Simulation summary

Compound, Space group, Case, Functional, Remark, Result
zincblende zinc selenide, -, "substitutional bromine on the selenium site, growth conditions giving the lowest defect formation energy", r²SCAN with HSE06 band edges, -, formation energy at the VBM for charge state +1 -1.03 eV; formation energy at the VBM for charge state 0 1.37 eV
Mg3TeO6, R3, "O vacancy, site 9b at 0.05 0.37 0.28, in the growth that favours it most", r²SCAN with HSE06 band edges, further charges may be stable, formation energy at the VBM for charge state +2 -2.75 eV; formation energy at the VBM for charge state +1 -0.38 eV; formation energy at the VBM for charge state 0 2.45 eV
KCuZrS3, Cmcm, "substitutional nitrogen on the sulfur site, 8f site at (0, 0.38, 0.55), most favorable growth conditions for the defect", r²SCAN with HSE06 band edges, -, formation energy at the VBM for charge state +1 2.17 eV; formation energy at the VBM for charge state 0 1.92 eV; formation energy at the VBM for charge state -1 1.93 eV
silver metaborate, Cc, "substitutional germanium on the boron site, chemical potentials set by the host's decomposition products", r²SCAN with HSE06 band edges, further charges may be stable, formation energy at the VBM for charge state 0 2.29 eV; formation energy at the VBM for charge state -1 3.44 eV